crystal, system, functional, remark, result
amorphous InGaZnO4 of low density (5.53 g/cm³), "O atom (of a hydroxyl; neighbours Ga at 2.12 Å (which has 5 O), In at 2.23 Å (6 O), In at 2.27 Å (5 O); H at 0.964 Å; 0.96 Å from the defect) at interstitial H (charge +1; as a hydroxyl; nearest metals In at 2.6 Å, Ga at 2.6 Å, In at 3.0 Å, Ga at 3.0 Å and Zn at 3.5 Å)", r2SCAN, such values missed their lab check; a learned potential made the glass; includes a lasting rearrangement of the glass, ¹⁷O NMR quadrupolar coupling parameter C_Q -6.91 MHz; asymmetry parameter η of the electric field gradient tensor 0.33
amorphous 1:2:1 indium-gallium-zinc oxide, "O atom (bonded to 1 In, 1 Ga and 1 Zn; 2.89 Å from the defect) at an O vacancy holding one H (charge -1; as H on metal; the missing O was bonded to 1 In, 2 Ga and 1 Zn; nearest metals Ga at 1.6 Å, In at 1.8 Å, Ga at 2.1 Å, Zn at 2.6 Å and Zn at 3.6 Å)", HSE06 on r²SCAN geometries, "such values missed their lab check; a learned potential made the glass; metals trap two of the electrons, and in HSE06 such forms are almost never as stable as charge +1", ¹⁷O NMR quadrupolar coupling parameter C_Q 4.97 MHz
amorphous In2O3, "O atom (neighbours In at 2.04 Å (which has 5 O), In at 2.14 Å (5 O), In at 2.18 Å (5 O), In at 2.19 Å (6 O); 3.24 Å from the defect) at an O vacancy holding one H (charge +1; as H on metal; the missing O was bonded to 3 In; nearest metals In at 2.0 Å, In at 2.2 Å, In at 2.5 Å, In at 3.2 Å and In at 3.7 Å)", LAK on r²SCAN geometries, "such values missed their lab check; a learned potential made the glass; the sign means little, as η is near 1", ¹⁷O NMR quadrupolar coupling parameter C_Q 1.61 MHz; asymmetry parameter η of the electric field gradient tensor 0.95
amorphous 3:1:1 indium-gallium-zinc oxide, "O atom (bonded to 2 In and 1 Ga; 3.11 Å from the defect) at interstitial H (charge -1; as H on metal; nearest metals In at 2.0 Å, In at 2.0 Å, In at 2.8 Å, In at 2.9 Å and In at 3.0 Å)", HSE06 on r²SCAN geometries, such values missed their lab check; a learned potential made the glass; usually not the lowest form at this charge; includes a lasting rearrangement of the glass, ¹⁷O NMR quadrupolar coupling parameter C_Q 5.28 MHz
a-In-Ga-O (cation ratio In:Ga = 1:2), "O atom (bonded to 1 In and 3 Ga; 3.96 Å from the defect) at interstitial H (charge +1; as a hydroxyl; nearest metals Ga at 2.4 Å, Ga at 2.5 Å, In at 2.6 Å, In at 2.9 Å and In at 3.1 Å)", LAK on r²SCAN geometries, such values missed their lab check; a learned potential made the glass, ¹⁷O NMR quadrupolar coupling parameter C_Q 4.72 MHz
a-In-Zn-O (cation ratio In:Zn = 5:1), "O atom (bonded to 3 In at 2.07 to 2.22 Å), pristine structure from quench run 2", LAK on r²SCAN geometries, such values missed their lab check; a learned potential made the glass, ¹⁷O NMR quadrupolar coupling parameter C_Q 3.84 MHz
amorphous In-Ga-Zn oxide (In:Ga:Zn = 1:1:2), "O atom (bonded to 4 Zn at 1.93 to 2.11 Å), defect-free, quenched sample 1", LAK on r²SCAN geometries, such values missed their lab check; a learned potential made the glass, ¹⁷O NMR quadrupolar coupling parameter C_Q 2.04 MHz
amorphous 2:1:1 indium-gallium-zinc oxide, "O atom (bonded to 2 In, 1 Ga and 1 Zn; 2.95 Å from the defect) at interstitial H (charge -1; as H on metal; nearest metals In at 1.8 Å, In at 1.9 Å, Ga at 2.8 Å, In at 3.4 Å and Ga at 3.5 Å)", r2SCAN, such values missed their lab check; a learned potential made the glass; usually not the lowest form at this charge, ¹⁷O NMR quadrupolar coupling parameter C_Q -2.03 MHz; asymmetry parameter η of the electric field gradient tensor 0.57
amorphous 1:3:2 indium-gallium-zinc oxide, "O atom (bonded to 2 Ga and 1 Zn; 3.64 Å from the defect) at interstitial H (charge +1; as a hydroxyl; nearest metals Zn at 2.4 Å, Ga at 2.4 Å, In at 2.7 Å, Zn at 3.1 Å and In at 3.1 Å)", HSE06 on r²SCAN geometries, such values missed their lab check; a learned potential made the glass, ¹⁷O NMR quadrupolar coupling parameter C_Q 5.78 MHz
a-In-Ga-O (cation ratio In:Ga = 3:1), "O atom (bonded to 2 In and 1 Ga; to 3 In and 1 Ga without the defect; 3.43 Å from the defect) at interstitial H (charge -1; as H on metal; nearest metals In at 1.8 Å, In at 2.0 Å, Ga at 2.4 Å, In at 2.9 Å and In at 3.5 Å)", r2SCAN, such values missed their lab check; a learned potential made the glass; usually not the lowest form at this charge; includes a lasting rearrangement of the glass, ¹⁷O NMR quadrupolar coupling parameter C_Q 3.66 MHz; asymmetry parameter η of the electric field gradient tensor 0.38
amorphous In-Ga oxide (In:Ga = 1:5), "O atom (bonded to 1 In and 2 Ga; 3.09 Å from the defect) at interstitial H (charge -1; as a hydroxyl; nearest metals Ga at 2.5 Å, Ga at 2.5 Å, Ga at 2.7 Å, Ga at 3.0 Å and Ga at 3.1 Å)", HSE06 on r²SCAN geometries, "such values missed their lab check; a learned potential made the glass; metals trap two of the electrons, and in HSE06 such forms are almost never as stable as charge +1; includes a lasting rearrangement of the glass", ¹⁷O NMR quadrupolar coupling parameter C_Q 5.04 MHz
amorphous In-Ga-Zn oxide (In:Ga:Zn = 5:1:6), "O atom (bonded to 2 In and 2 Zn; 2.74 Å from the defect) at an O vacancy (charge +2; the missing O was bonded to 2 In and 2 Zn; nearest metals Zn at 2.3 Å, In at 2.4 Å, Zn at 2.5 Å, In at 2.6 Å and Zn at 3.0 Å)", r2SCAN, "such values missed their lab check; a learned potential made the glass; the sign means little, as η is near 1", ¹⁷O NMR quadrupolar coupling parameter C_Q 1.90 MHz; asymmetry parameter η of the electric field gradient tensor 0.96
amorphous 3:1:2 indium-gallium-zinc oxide, "O atom (neighbours Ga at 1.83 Å (which has 5 O), In at 2.09 Å (5 O), In at 2.10 Å (5 O); 3.17 Å from the defect) at an O vacancy holding one H (charge +1; as H on metal; the missing O was bonded to 4 In; nearest metals In at 2.0 Å, In at 2.3 Å, In at 2.4 Å, In at 2.4 Å and In at 3.4 Å)", LAK on r²SCAN geometries, such values missed their lab check; a learned potential made the glass; the structure isn't a minimum in HSE06; includes a lasting rearrangement of the glass, ¹⁷O NMR quadrupolar coupling parameter C_Q 3.80 MHz; asymmetry parameter η of the electric field gradient tensor 0.15
non-crystalline Ga2O3, "O atom (bonded to 3 Ga; 2.70 Å from the defect) at interstitial H (charge -1; as a hydroxyl; nearest metals Ga at 2.4 Å, Ga at 2.7 Å, Ga at 3.6 Å, Ga at 3.7 Å and Ga at 3.7 Å)", LAK on r²SCAN geometries, "such values missed their lab check; a learned potential made the glass; metals trap two of the electrons, and in HSE06 such forms are almost never as stable as charge +1", ¹⁷O NMR quadrupolar coupling parameter C_Q 3.20 MHz
amorphous 1:1:4 indium-gallium-zinc oxide, "O atom (bonded to 2 In and 2 Zn; 3.98 Å from the defect) at interstitial H (charge -1; as H on metal; nearest metals Ga at 1.6 Å, Zn at 2.6 Å, Zn at 2.9 Å, Zn at 3.0 Å and Zn at 3.0 Å)", HSE06 on r²SCAN geometries, such values missed their lab check; a learned potential made the glass; usually not the lowest form at this charge, ¹⁷O NMR quadrupolar coupling parameter C_Q -3.93 MHz
amorphous In-Ga-Zn oxide (In:Ga:Zn = 3:2:1), "O atom (bonded to 1 In, 1 Ga and 1 Zn; 2.65 Å from the defect) at an O vacancy holding two H (charge +2; as one H on metal and a hydroxyl; the missing O was bonded to 2 In and 1 Zn; nearest metals In at 1.9 Å, Zn at 2.3 Å, In at 2.6 Å, Ga at 2.9 Å and Ga at 3.3 Å)", LAK on r²SCAN geometries, such values missed their lab check; a learned potential made the glass, ¹⁷O NMR quadrupolar coupling parameter C_Q 3.51 MHz
a-In-Zn-O (cation ratio In:Zn = 1:1), "O atom (bonded to 2 In and 2 Zn; 3.37 Å from the defect) at interstitial H (charge -1; as H on metal; nearest metals Zn at 1.7 Å, In at 1.8 Å, In at 3.1 Å, Zn at 3.1 Å and In at 3.3 Å)", r2SCAN, "such values missed their lab check; a learned potential made the glass; usually not the lowest form at this charge; includes a lasting rearrangement of the glass; the sign means little, as η is near 1", ¹⁷O NMR quadrupolar coupling parameter C_Q 3.24 MHz; asymmetry parameter η of the electric field gradient tensor 0.90
amorphous 4:2:3 indium-gallium-zinc oxide, "O atom (bonded to 1 In, 1 Ga and 2 Zn; 2.99 Å from the defect) at an O vacancy (charge 0; the missing O was bonded to 2 In and 1 Ga; nearest metals Ga at 1.4 Å, In at 1.8 Å, In at 2.3 Å, Zn at 2.7 Å and Zn at 3.4 Å)", LAK on r²SCAN geometries, "such values missed their lab check; a learned potential made the glass; the sign means little, as η is near 1", ¹⁷O NMR quadrupolar coupling parameter C_Q -3.86 MHz
amorphous 1:3:6 indium-gallium-zinc oxide, "O atom (bonded to 2 Ga and 1 Zn at 1.84 to 1.95 Å), pristine structure from quench run 2", LAK on r²SCAN geometries, such values missed their lab check; a learned potential made the glass, ¹⁷O NMR quadrupolar coupling parameter C_Q 4.45 MHz
amorphous 4:1:1 indium-gallium-zinc oxide, "O atom (bonded to 2 In and 1 Ga; 1.87 Å from the defect) at interstitial H (charge +1; as a hydroxyl; nearest metals In at 2.3 Å, In at 2.6 Å, Zn at 2.6 Å, In at 2.6 Å and In at 2.8 Å)", LAK on r²SCAN geometries, such values missed their lab check; a learned potential made the glass, ¹⁷O NMR quadrupolar coupling parameter C_Q 4.03 MHz
a-Ga-Zn-O (cation ratio Ga:Zn = 2:1), "O atom (bonded to 2 Ga and 1 Zn; 3.13 Å from the defect) at an O vacancy (charge 0; the missing O was bonded to 3 Ga; nearest metals Ga at 1.4 Å, Ga at 1.6 Å, Ga at 2.3 Å, Zn at 3.2 Å and Ga at 3.3 Å)", LAK on r²SCAN geometries, such values missed their lab check; a learned potential made the glass, ¹⁷O NMR quadrupolar coupling parameter C_Q 4.43 MHz
amorphous In-Ga oxide (In:Ga = 1:1), "O atom (bonded to 1 In and 2 Ga; 3.70 Å from the defect) at interstitial H (charge -1; as H on metal; nearest metals Ga at 1.6 Å, In at 1.9 Å, Ga at 2.7 Å, In at 2.9 Å and Ga at 3.0 Å)", r2SCAN, such values missed their lab check; a learned potential made the glass; usually not the lowest form at this charge, ¹⁷O NMR quadrupolar coupling parameter C_Q 3.80 MHz; asymmetry parameter η of the electric field gradient tensor 0.63
amorphous Ga-Zn oxide (Ga:Zn = 5:1), "O atom (neighbours Ga at 1.86 Å (which has 4 O), Ga at 1.87 Å (4 O), Zn at 1.97 Å (4 O); 2.23 Å from the defect) at an O vacancy (charge +2; the missing O was bonded to 2 Ga and 1 Zn; nearest metals Ga at 2.0 Å, Zn at 2.4 Å, Ga at 2.9 Å, Ga at 3.0 Å and Ga at 3.1 Å)", HSE06 on r²SCAN geometries, such values missed their lab check; a learned potential made the glass; includes a lasting rearrangement of the glass, ¹⁷O NMR quadrupolar coupling parameter C_Q 6.22 MHz; asymmetry parameter η of the electric field gradient tensor 0.19
a-Ga-Zn-O (cation ratio Ga:Zn = 1:1), "O atom (bonded to 2 Ga and 1 Zn; 3.99 Å from the defect) at interstitial H (charge -1; as a hydroxyl; nearest metals Ga at 2.4 Å, Ga at 2.5 Å, Zn at 2.5 Å, Ga at 2.7 Å and Ga at 2.9 Å)", LAK on r²SCAN geometries, "such values missed their lab check; a learned potential made the glass; metals trap two of the electrons, and in HSE06 such forms are almost never as stable as charge +1; includes a lasting rearrangement of the glass", ¹⁷O NMR quadrupolar coupling parameter C_Q 5.30 MHz